First-principles data

amorphous In-Ga mixed oxide with a molar In-to-Ga ratio of 2:1, O atom (bonded to 3 In and 1 Ga; 3.13 Å from the defect) at interstitial H (charge +1; as a hydroxyl; nearest metals In at 2.6 Å, In at 2.6 Å, In at 2.9 Å, In at 3.2 Å and Ga at 3.4 Å) by r2SCAN (remark: such values missed their lab check; a learned potential made the glass) → oxygen-17 quadrupolar coupling C_Q 2.38 MHz, asymmetry parameter η of the electric field gradient tensor 0.58